1. gas-phase dissociative electron attachment e⁻ + PH2(OMe) → PH(OMe) + H⁻: CCSD(T)//ωB97X-D3(BJ) (remark: not checked against measurements) minimum energy thermochemically required for the reaction at 0 K 2.58 eV
2. 4H-silicon carbide (#186), nearest-neighbor F$_{i}$–B$_{C}$ pair, 4H polytype, charge 0, on the C site with 4 Si at 1.89 Å, atom: B with 1 F at 1.48 Å and 3 Si at 1.90 to 1.92 Å, part of the defect: PBEsol ΔSCF on r2SCAN geometries (remark: such values missed their lab check, which had only other elements) B 1s core-level binding energy shift relative to substitutional B on the Si site in charge state -1 -1.50 eV
3. (10$\bar{1}$0)-cut slab of B4 (wurtzite, P63mc) ZnO with 6 cationic layers and vacuum on both sides, 2×1 slab model with a 34 Å² cross section, 2 H$_{2}$O added to each of its two faces: r2SCAN+rVV10 (remark: not checked against measurements; sensitive to the arrangement of H; the k-mesh can miss a band edge) electron affinity measured from the bulk E$_{C}$ to the mean of the two surface vacuum levels 4.58 eV
4. Ir(MeCp)(chd) adsorbed on Ir(111) precovered with 1.2 (MeCp) per nm², 1.61 nm² cell, chd: 1,3-cyclohexadiene: r2SCAN+rVV10//rev-vdW-DF2 (remark: the same calculation in rev-vdW-DF2 missed its lab check on clean surfaces; it binds differently on the clean surface) E$_{ads}$ − E$_{ads}$(clean surface), positive if weaker 0.48 eV
5. isolated neutral Br–Ag atom pair, screened-to-unscreened ratio of the internuclear potential, for the lowest state found: scalar-relativistic r2SCAN (remark: not checked against measurements) screening function Φ(R = 0.3 Å) 0.126, screening function Φ(R = 0.35 Å) 0.0993, screening function Φ(R = 0.4 Å) 0.0804, screening function Φ(R = 0.45 Å) 0.0640, screening function Φ(R = 0.5 Å) 0.0508, screening function Φ(R = 0.6 Å) 0.0338
6. gaseous Mg(OSiMe3)2: PBE0-D3(BJ) permanent dipole moment 0.01 D, HOMO level -7.55 eV, theoretical ε$_{LUMO}$ − ε$_{HOMO}$ 6.23 eV, ZPE 604.2 kJ mol⁻¹, standard molar entropy at 298 K 593 J/(mol K), ω of the strongest IR band (harmonic) 1103 1/cm
7. the gas-phase reaction WO2F → WOF + O: a collision-limit estimate on ωB97M(2)//PBE0-D3(BJ) with Lindemann falloff (remark: not checked against measurements) log10 of the upper limit to the rate constant in s⁻¹ at 300 °C in 100 Pa of N$_{2}$ -48.9
8. isolated neutral Li–B atom pair, lowest state found, E(AB) − E(A) − E(B): scalar-relativistic MP2 (remark: not checked against measurements) pair interaction energy at an interatomic distance of 0.6 Å 35.65 eV, pair interaction energy at an interatomic distance of 0.7 Å 23.13 eV, pair interaction energy at an interatomic distance of 0.8 Å 16.01 eV, pair interaction energy at an interatomic distance of 0.9 Å 11.47 eV, pair interaction energy at an interatomic distance of 1 Å 8.214 eV, pair interaction energy at an interatomic distance of 1.1 Å 5.717 eV
9. initially bare CoSi2(111), ending in a Si-Co-Si trilayer, after adsorbing 8.2 F per nm², reaction 1/2 F2(g) → F(surface), A = 1.10 nm² per surface cell: rev-vdW-DF2//r2SCAN+rVV10 (remark: not checked against measurements) average reaction energy from zero to this coverage -4.11 eV, average ΔE of reaction over the coverage range from 3.6 per nm² to the present coverage -4.34 eV
10. the gas-phase protolysis NiCp2 + HCl → NiCpCl + CpH: ωB97X-D3(BJ) transition-state entropy relative to the separated reactants at 298 K and 1 bar for the triplet pathway -122.5 J/(mol K), change in zero-point energy on going from the free reactants to the triplet transition state -2.7 kJ mol⁻¹
11. initially bare monoclinic HfO2(-111), after replacing 6.9 O per nm² by 2 Cl each, reaction O(surface) + Cl2(g) → 2 Cl(surface) + 1/2 O2(g), 1.31 nm² cell: rev-vdW-DF2//r2SCAN+rVV10 (remark: not checked against measurements; a rebuilt layer, which a real surface needn't reach) average reaction energy from zero to this coverage 0.03 eV
12. Si DB backed by three O atoms near the Si$_{0.75}$Ge$_{0.25}$(001)/SiO$_{2}$ interface, Si$_{0.75}$Ge$_{0.25}$ strained to Si, 3.6 Å into the amorphous SiO2 from interface 2, total charge 0, reaction: Si-H → bare Si + H on a nearby anion: r²SCAN (remark: one path at one site in one model; the same calculation in HSE06 missed its lab check) forward reaction barrier 3.72 eV, energy of the transition state relative to the final state 1.15 eV, total-energy change from initial to final state 2.57 eV